First-principles data

We ran PBEsol on CrRb3Br6 [I4/mmm] and found that its volume per atom is 38.9 Å3/atom.
We ran PBE on BiIn6Au2 [P-3m1] and found that its electronic density of states near the Fermi level (within about 0.4 eV) is 0.385 states/eV per atom.
We ran PBE on VTa3Se10 [Pmm2] and found that its volume per atom is 26.0 Å3/atom.
When BiTaK2O6 [P4/mmm] (4 GPa) is calculated with SevenNet-0 (machine-learned potential), the volume per atom is 13.8 Å3/atom.